* SrAgTaS4 (P2_1/m, No. 11): r2SCAN + spin-orbit coupling valence spin splitting 0.00 meV, valence spin splitting coefficient α 0.00 eV Å, conduction spin splitting 0.00 meV, conduction spin splitting coefficient α 0.00 eV Å
* Pb3Zr2TiO9 (Cm, No. 8): r2SCAN + spin-orbit coupling valence spin splitting 13 meV, valence spin splitting coefficient α 0.39 eV Å, conduction spin splitting 10 meV, conduction spin splitting coefficient α 0.22 eV Å
* Mg7SiN6 (Ibam, No. 72): r2SCAN + spin-orbit coupling valence spin splitting 0.00 meV, valence spin splitting coefficient α 0.00 eV Å, conduction spin splitting 0.00 meV, conduction spin splitting coefficient α 0.00 eV Å
* Cs2KYBr6 (P21/c): r2SCAN + spin-orbit coupling valence spin splitting 0.00 meV, valence spin splitting coefficient α 0.00 eV Å, conduction spin splitting 0.00 meV, conduction spin splitting coefficient α 0.00 eV Å
* YCl2F (Immm): r2SCAN + spin-orbit coupling valence spin splitting 0.00 meV, valence spin splitting coefficient α 0.00 eV Å, conduction spin splitting 0.00 meV, conduction spin splitting coefficient α 0.00 eV Å
* Cs2SiP2 (Ibam): r2SCAN + spin-orbit coupling valence spin splitting 0.00 meV, valence spin splitting coefficient α 0.00 eV Å, conduction spin splitting 0.00 meV, conduction spin splitting coefficient α 0.00 eV Å
* C3H18ClLaNO13P3 (Cc, No. 9): r2SCAN + spin-orbit coupling valence spin splitting 0.00 meV, conduction spin splitting 0.00 meV
* C12H16K2N12O16Zn (C2/m, No. 12): r2SCAN + spin-orbit coupling valence spin splitting 0.00 meV, valence spin splitting coefficient α 0.00 eV Å, conduction spin splitting 0.00 meV, conduction spin splitting coefficient α 0.00 eV Å